Calculated properties

Calculations on InGaPSb [R3m] with DFT (PBEsol) yield a lowest optical phonon at the zone centre (negative if imaginary) of 47.28 cm⁻¹.

With PET-OMAD-S (machine-learned potential), we obtain for KNbO3 [Pm-3m] ((001) in-plane biaxial strain of +2.25%) a lowest optical phonon at the zone centre (negative if imaginary) of -280.2 cm⁻¹.

Calculations on Cd2OFCl [Cmme] with SevenNet-l3i5 (machine-learned potential) yield a lowest optical phonon at the zone centre (negative if imaginary) of -29.34 cm⁻¹.

With PET-OMat-S (machine-learned potential), we obtain for ordered ZnS0.5Se0.5 [P3m1] (uniaxially strained by +1.5% along [11-20], zero transverse strain) a lowest optical phonon at the zone centre (negative if imaginary) of 62.45 cm⁻¹.

Calculations on Sr2PdO3 [Immm] ((100) in-plane biaxial strain of -0.75%) with r2SCAN meta-GGA yield a lowest optical phonon at the zone centre (negative if imaginary) of -106.6 cm⁻¹.

Calculations on ordered InP0.8As0.2 [Cm] with PET-OMAD-S (machine-learned potential) yield a lowest optical phonon at the zone centre (negative if imaginary) of 53.07 cm⁻¹.

Calculations on ordered AlP0.5Sb0.5 [P3m1] (ε_[11-20] = -1.5%, uniaxial) with r2SCAN meta-GGA yield a lowest optical phonon at the zone centre (negative if imaginary) of 75.29 cm⁻¹.

Calculations on cubic TiH2 with DFT (PBEsol) yield a lowest optical phonon at the zone centre (negative if imaginary) of 1163 cm⁻¹.

Calculations on hexagonal-diamond Ge [P63/mmc] (+1% uniaxial strain along [11-20]) with DFT (PBEsol) yield a lowest optical phonon at the zone centre (negative if imaginary) of 46.34 cm⁻¹.

Calculations on Ga2AlAs3 [Imm2] with GFN1-xTB (tight binding) yield a lowest optical phonon at the zone centre (negative if imaginary) of 60.42 cm⁻¹.

Calculations on Cu3In2GaSe6 [P-4m2] with SevenNet-0 (machine-learned potential) yield a lowest optical phonon at the zone centre (negative if imaginary) of 31.34 cm⁻¹.

Calculations on Mg6SSe5 [Cm] with PET-OMAD-S (machine-learned potential) yield a lowest optical phonon at the zone centre (negative if imaginary) of 44.12 cm⁻¹.